| compound | space group | system | theory | remark | result |
|---|---|---|---|---|---|
| atomic fluorine adsorbed as a layer on Al-terminated NiAl(100) | - | supercell area of 1.0 nm² | rev-vdW-DF2 | not checked against measurements | average formation energy per adsorbate at a coverage of 1.0 nm⁻², relative to gas-phase F₂ -4.85 eV; average formation energy per adsorbate at a coverage of 4.0 nm⁻², relative to gas-phase F₂ -4.79 eV; average formation energy per adsorbate at a coverage of 6.0 nm⁻², relative to gas-phase F₂ -4.76 eV; average formation energy per adsorbate at a coverage of 8.0 nm⁻², relative to gas-phase F₂ -4.73 eV; average formation energy per adsorbate at a coverage of 10.0 nm⁻², relative to gas-phase F₂ -4.72 eV; average formation energy per adsorbate at a coverage of 12.1 nm⁻², relative to gas-phase F₂ -4.68 eV |
| gaseous ZnEt(OiPr) | - | name: ethyl(isopropoxo)zinc | G0W0@ωB97X-D3(BJ)//ωB97X-D3(BJ) | not checked against measurements | binding energy of the occupied level numbered 14 from the HOMO, degenerate sets counted once 17.0 eV; binding energy of the occupied level numbered 15 from the HOMO, degenerate sets counted once 17.0 eV; binding energy of the occupied level numbered 16 from the HOMO, degenerate sets counted once 19.1 eV; binding energy of the occupied level numbered 17 from the HOMO, degenerate sets counted once 20.2 eV; binding energy of the occupied level numbered 18 from the HOMO, degenerate sets counted once 22.4 eV; binding energy of the occupied level numbered 19 from the HOMO, degenerate sets counted once 23.9 eV |
| bare Pt(111) substrate | - | ordered monolayer of the thiol C11H25NS (R-SH → RS* + ½ H2, R = 11-aminoundecyl) | r²SCAN+rVV10 on rev-vdW-DF2 geometries | this kind of calculation missed its lab check | optimal packing density among 3.75, 4.28 and 5 (lowest energy per molecule) 3.75 molecules/nm² |
| hydroxyl-covered monoclinic ZrO₂(-111) with a bridging OH density of 4.5 × 10¹⁴ cm⁻² | - | surface Zr atom (bonded to 6 O, and to O of the adsorbate; 1.5 Å below the adsorbate-free surface's top heavy atom) beside intact adsorbed BuPO3H2, adsorbed at a surface density of 0.75 × 10¹⁴ per cm² | HSE06 ΔSCF on r²SCAN+rVV10 geometries | its lab check passed, but had no case like this; its calibration, in a metal, may not carry over; at best metastable, as a reacted form is lower; less sure for a transition metal in a compound | EB(Zr 3d5/2) (adsorbate-free surface E_vac = 0, calibrated to one experimental line) 186.01 eV |
| zincblende gallium arsenide | - | Ta interstitial (Taᵢ), spin-polarized, total moment 2 μB at charge state +1 and 1 μB at charge state 0 | HSE06 + one-dimensional multiphonon theory | other routes probably dominate; depends on where the coupling is taken; such values missed their lab check badly, and real capture can be far faster | electron capture cross-section σn at 300 K via direct multiphonon emission, defect charge q = +1 before capture 6.3e-18 cm²; electron capture cross-section σn at 150 K via direct multiphonon emission, defect charge q = +1 before capture 6.8e-18 cm²; electron capture cross-section σn at 450 K via direct multiphonon emission, defect charge q = +1 before capture 5e-18 cm²; direct multiphonon rate coefficient for electron capture at T = 300 K into the defect with initial charge q = +1 3e-10 cm³/s; activation energy of the electron capture cross-section near 300 K, charge state +1 -0.01 eV |
| diamond cubic silicon | Fd-3m, #227 | substitutional Se adjacent to substitutional As (SeSi–AsSi), charge 0, spin 1/2, about C3v symmetry, nucleus: As with 3 Si at 2.38 Å, part of the defect, 4.05 Å from the atom with the most spin | PBEsol on HSE06 geometries | probably depends on the cell's size | eQV_zz/h at the ⁷⁵As nucleus -77.6 MHz; local spin population from Voronoi analysis 0.007 electrons |
| β-Si₃N₄(0001) with surface densities of 6.0 nm⁻² for NH₂ and 6.0 nm⁻² for NH | - | band of the Si-N stretch of NH2 bonded to Ru and Si (one mode per cell) at the reacting site after the step Ru(chd)(CO)3 → Ru(chd)(CO)2* + CO (chd = 1,3-cyclohexadiene), 1.5 nm² surface cell | rev-vdW-DF2 | such values missed their lab check in r2SCAN+rVV10; the product may have lower forms | harmonic normal-mode frequency 745 1/cm |
| gaseous NiCpF | - | name: (cyclopentadienyl)fluoronickel | G0W0@ωB97X-D3(BJ)//ωB97X-D3(BJ) | not checked against measurements | binding energy of the occupied level numbered 7 from the HOMO, degenerate sets counted once 12.3 eV; binding energy of the occupied level numbered 8 from the HOMO, degenerate sets counted once 12.6 eV; binding energy of the occupied level numbered 9 from the HOMO, degenerate sets counted once 13.6 eV; binding energy of the occupied level numbered 10 from the HOMO, degenerate sets counted once 13.9 eV; binding energy of the occupied level numbered 11 from the HOMO, degenerate sets counted once 13.9 eV; binding energy of the occupied level numbered 12 from the HOMO, degenerate sets counted once 14.0 eV |
| an As vacancy near the interface of pseudomorphic In0.5Ga0.5P on GaAs(001) | - | 7.7 Å into the GaAs from interface 1, at a site bonded to 4 Ga | HSE06 | one site in one model; this method missed its lab check | one third of the trace of the 69Ga hyperfine tensor A, atom with the most spin, charge state +2 217.0 MHz |
| Si(OH)₃-NH₂ + HF reaction in water (Si–N bond breaking, silicon nitride cluster model) | - | 1 M etchant, 2 more waters treated explicitly, associative channel | ωB97M-V/SMD//B3LYP-D4 | this method missed its lab check; the change with temperature is unreliable; ωB97M-V's Si-N barriers are far below those from measured etch rates | ΔG‡(80 °C, largest rise from reactants or any earlier minimum) 29.5 kJ/mol; log10 of the per-bond transition state theory rate in s⁻¹ at 80 °C in 1 M etchant 8.5 |
| bare α-Al2O3(0001) | - | ordered monolayer of the carboxylic acid C8H8O2 (R-COOH → RCOO* + H*, R = benzyl, H* on a surface anion), 3.41 molecules per nm², 2 per cell | BEEF-vdW on rev-vdW-DF2 geometries | this kind of calculation missed its lab check; such changes were mostly too negative | Φ_coated − Φ_uncoated (step in E_vac at zero band bending) -1.13 eV |
| breaking of the silicon-silicon bond in SiF₃-SiH(SiH₃)₂ (a molecular model of silicon) by the HF₂⁻ ion in water | - | 1 M etchant, 3 more waters treated explicitly, associative channel | PBE0-D3(BJ)/SMD//B3LYP-D4 | this method missed its lab check | reactant-complex free energy at 25 °C, referenced to the free reactants 31.2 kJ/mol; Gibbs free energy of the first intermediate (adduct) relative to the separated reactants at 25 °C -18.2 kJ/mol; G_rel of the second TS (H transfer and Si–F bond formation, 25 °C, zero at the isolated reactants) 14.4 kJ/mol; Gibbs free energy of the second intermediate (adduct) relative to the separated reactants at 25 °C -1.8 kJ/mol; Gibbs energy of the third transition state relative to the separated reactants (Si-Si breaks and 2 H transfers, 25 °C) 31.8 kJ/mol; G(product complex) − G(separated reactants) at 25 °C -109.3 kJ/mol |